Computed values

| Compound | System | Theory | Remark | Mo 3d5/2 core-electron binding energy (CEBE) from the Fermi level, with one-line calibration to experiment [eV] | Mo 3d XPS peak shift on the binding-energy scale, measured from the mean position inside the defect-free electrode [eV] |
|---|---|---|---|---|---|
| amorphous SiO2 film with Mo(110) top and bottom electrodes and 1.8 × 10¹⁴ cm⁻² of extra oxygen | Mo atom (bonded to 1 F at 2.14 Å, 1 O at 2.22 Å and 8 Mo at 2.65 to 3.17 Å; bonded to the added F; in the electrode's outer plane) at interstitial F (1.7 Å into the amorphous SiO2 from the electrode's outer plane) in a stack | r2SCAN ΔSCF | atoms' shifts narrowly missed their lab check; one small model of the interface; the stack has a lower, rebuilt form | 228.25 | 0.18 |